## RhCo6Pt (space group P4/mmm)
MACE-MPA-0 (machine-learned potential) results
lowest optical phonon at the zone centre (negative if imaginary): 99.75 cm⁻¹